First-principles data

Crystal  Symmetry  System  Functional  Remark  Calculated band gap [eV]
CsRb2Au3P2  R-3m  -  DD-r²SCANH  -  2.2
Cu3Zn  P4/mmm  -  hybrid DFT (HSE06)  -  0.0
CsAg2RhCl6  R-3  -  hybrid DFT (HSE06)  -  3.1
B19 TiAu martensite  -  biaxial ε∥ = +1%, (001) plane  MS-PBEl  -  0.0
VCrC  P3m1  cell parameters taken from HfCrC  hybrid DFT (HSE06)  -  0.0
HfZr3CN3  Pmm2  -  DFT (r2SCAN)  -  0.0
Sr3La2O5Te  P4/mmm  -  r²SCANh  -  1.8
Ga2SSe2  Imm2  -  hybrid DFT (HSE06)  -  2.4
Pt2Cu3  R-3m  under biaxial strain of +2.4% in the (0001) plane, other dimensions fixed  hybrid DFT (HSE06)  -  0.0
MoVCu2Ge4  P4mm  -  hybrid DFT (HSE06)  -  0.0
Sn2PbSi  P3m1  on the lattice of Sn2GeSi  hybrid DFT (HSE06)  -  0.0
CuAuZnGeTe4  I-4  -  hybrid DFT (HSE06)  doubtful  0.4
Si3GeSn2  P3m1  -  hybrid DFT (HSE06)  -  0.5
MoGeSi  I4mm  -  hybrid DFT (HSE06)  -  0.0
Si7C  Pmm2  -  SCAN  -  0.0
IrAl6Si2  P-62m  -  DFT (PBEsol)  -  0.0
PtZn3  P-6m2  -  DFT (PBEsol)  -  0.0
Y2SH4  R-3m  -  HSEsol  -  1.7
Au2Cu  I4/mcm  -  HSEsol  -  0.0
K2HfTeO6  Fm-3m  ε_[001] = +2.4%, uniaxial  r²SCAN+D3(BJ)  -  3.1
Hg4STe3  P3m1  -  hybrid DFT (HSE06)  -  0.0
Y6AsPSe4  C2/m  -  HSE12s  -  0.0
ScAs3Se6  R3m  -  r²SCAN+rVV10  -  0.8
Ba2Ca2SiGeSe8  Pm  cell parameters taken from Ba2Ca2SiGeS8  GW (G0W0 from r²SCAN)  -  2.9